First-principles data

Within r2SCAN, Zr2IrGe2 (C2/m) is found to have a ρλ along the worst axis of 37.6 ×10⁻¹⁶ Ω m². Within r2SCAN, orthorhombic Cr<sub>3</sub>Ni<sub>5</sub> intermetallic (Cmmm) is found to have a ρλ along the worst axis of 13.0 ×10⁻¹⁶ Ω m² and a current spin polarisation P of -5 %. tetragonal strontium palladium gold antimonide Sr<sub>2</sub>Pd<sub>3</sub>AuSb<sub>4</sub> (P-4m2) was studied in r2SCAN, where its ρλ along the worst axis equals 33.1 ×10⁻¹⁶ Ω m². Within r2SCAN, LaCu3Si2 (C2/m) is found to have a ρλ along the worst axis of 32.8 ×10⁻¹⁶ Ω m².